{"compound": "Ti2IrRh9", "space_group": "P4/mmm", "system": "neutral rhodium-on-iridium antisite (Rh_Ir), 48-atom cell, from the pure elements", "method": "r2SCAN+SOC", "remark": "doubtful: it includes the strain energy of another functional's geometry", "formation energy [eV]": 0.06}
{"compound": "CaPd6In6", "space_group": "C2/m", "system": "neutral palladium-on-indium antisite (Pd_In) (14-fold site), 26-atom cell, from the pure elements", "method": "vdW-DF3-opt2", "remark": "doubtful: it includes the strain energy of another functional's geometry", "formation energy [eV]": 0.46}
{"compound": "In4Ga2P3As3", "space_group": "Pm", "system": "neutral gallium-on-indium antisite (Ga_In) (site 1 of 4), 24-atom cell, from the pure elements", "method": "HSE06", "remark": "doubtful: it includes the strain energy of another functional's geometry", "formation energy [eV]": -0.25}
{"compound": "In3Ga5Sb8", "space_group": "Pmm2", "system": "neutral missing antimony atom (v_Sb) (site 1 of 6), 32-atom cell, from the pure elements", "method": "LDA", "remark": "doubtful: it includes the strain energy of another functional's geometry", "formation energy [eV]": 3.02}
{"compound": "Ag15In4Sb", "space_group": "P4/mmm", "system": "neutral missing silver atom (v_Ag) (site 4 of 6), 40-atom cell, from the pure elements", "method": "PBEsol", "formation energy [eV]": 0.78}
{"compound": "TiV3C2P2", "space_group": "P3m1", "system": "neutral missing vanadium atom (Va_V) (site 2 of 3), 32-atom cell, from the pure elements", "method": "PET-MAD-S 1.6 (machine-learned potential)", "formation energy [eV]": 3.92}
{"compound": "LaRh2P2", "space_group": "P3221", "system": "neutral P interstitial, 30-atom cell, from the pure elements", "method": "PBEsol", "formation energy [eV]": 1.42}
{"compound": "BaAlSiF", "space_group": "P4/nmm", "system": "neutral missing silicon atom (v_Si), 32-atom cell, from the pure elements", "method": "vdW-DF2", "remark": "doubtful", "formation energy [eV]": 1.17}
{"compound": "AuCuSn2", "space_group": "P1", "system": "neutral tin-on-copper antisite (Sn_Cu) (site 1 of 3), 24-atom cell, from the pure elements", "method": "PBEsol", "formation energy [eV]": 0.73}
{"compound": "škáchaite (CaCoC2O6)", "system": "neutral missing carbon atom (v_C), 40-atom cell, from the pure elements", "method": "HSE06", "remark": "doubtful: it includes the strain energy of another functional's geometry", "formation energy [eV]": 9.02}
{"compound": "In3Ga5N8", "space_group": "Pm", "system": "neutral missing nitrogen atom (v_N) (site 6 of 8), 32-atom cell, from the pure elements", "method": "r2SCAN", "formation energy [eV]": 2.68}
{"compound": "PtPd3Te8", "space_group": "C2/m", "system": "neutral platinum-on-palladium antisite (Pt_Pd) (site 2 of 2), 36-atom cell, from the pure elements", "method": "PET-OMAD-S (machine-learned potential)", "formation energy [eV]": -0.12}
{"compound": "FeSb2O6", "space_group": "P42/mnm", "system": "neutral O vacancy (site 1 of 2), 36-atom cell, from the pure elements", "method": "r2SCAN+rVV10", "remark": "doubtful: it includes the strain energy of another functional's geometry", "formation energy [eV]": 3.52}
{"compound": "Pd4AuIn3", "space_group": "P4/mmm", "system": "neutral In vacancy (site 3 of 3), 32-atom cell, from the pure elements", "method": "r2SCAN", "remark": "doubtful", "formation energy [eV]": 1.27}
{"compound": "Mg14YSc", "space_group": "P4/mmm", "system": "neutral yttrium-on-scandium antisite (Y_Sc), 64-atom cell, from the pure elements", "method": "HSE06", "remark": "doubtful: it includes the strain energy of another functional's geometry", "formation energy [eV]": -0.34}
{"compound": "K2SCl6", "space_group": "Fm-3m", "system": "neutral chlorine-on-sulfur antisite (Cl_S), 36-atom cell, from the pure elements", "method": "r2SCAN", "formation energy [eV]": 3.20}